| formula | symmetry | method | result |
|---|---|---|---|
| Ca2Bi2O7 | Imma, orthorhombic | r2SCAN | average volume of calcium atoms by Bader partitioning 12.6 Å^3; average volume of bismuth atoms by Bader partitioning 12.7 Å^3; average volume of oxygen atoms by Bader partitioning 15.0 Å^3 |
| YCo2CP | Cmcm | r2SCAN | mean Bader charge on yttrium atoms 1.80 e; mean Bader charge on cobalt atoms 0.18 e; mean Bader charge on carbon atoms -1.33 e; mean Bader charge on phosphorus atoms -0.84 e |
| Ba2Mg3H10 | C2/m, monoclinic | r2SCAN | mean Bader charge on barium atoms 1.46 e; mean Bader charge on magnesium atoms 1.66 e; mean Bader charge on hydrogen atoms -0.79 e |
| CmAlH6 | R-3m, rhombohedral | r2SCAN | electron DOS effective mass 0.56 m_0; Nc at 300 K 1e+19 cm^-3; separation between the lowest conduction band and the next one of the same spin 0.47 eV; hole mass 0.91 m_0; m*_DOS,h 4.6 m_0; effective density of states at the valence band edge at 300 K 2.4e+20 cm^-3 |